Simulation summary

| compound | symmetry | functional | ΔHf [eV/atom] |
|---|---|---|---|
| potassium actinium sulfide (KAcS₂) | Fd-3m, cubic | r2SCAN+rVV10 | -2.19 |